DFT results

According to r2SCAN meta-GGA, Ti2Ir9Zn in P4/mmm has an avg. Bader charge (Ti) of 1.64 e, an avg. Bader charge (Ir) of -0.44 e and an avg. Bader charge (Zn) of 0.71 e.

According to r2SCAN+rVV10, P2SbTe3Y6 in C2/m has a bulk elastic modulus of 73 GPa.

At the r2SCAN meta-GGA level, CuIr2Zn8 in Immm shows a nearest-neighbour Cu–Zn distance of 2.51 Å, a Zn–Zn nearest-neighbor distance of 2.51 Å and a nearest-neighbour Ir–Zn distance of 2.55 Å.

At the r2SCAN meta-GGA level, La4CS3 in P2/c shows a mean atomic volume of 24.7 Å3/atom.

According to r2SCAN+U, CoO4Ta in C2/m has an avg. Bader vol. (Co) of 7.2 Å^3, an avg. Bader vol. (Ta) of 9.7 Å^3 and an avg. Bader vol. (O) of 13.1 Å^3.

According to r2SCAN meta-GGA, Cu4Sc3Zr in P4/mmm has a mean atomic volume of 17.1 Å3/atom.

At the HSE06 hybrid DFT level, BaNbF6 in R-3m shows a theoretical Eg of 2.27 eV.

According to r2SCAN+rVV10 shifted to the HSE06 gap, HTe2V in R3m has a no(589 nm) of 5.14 and a refractive index along the c axis at 589 nm of 4.27.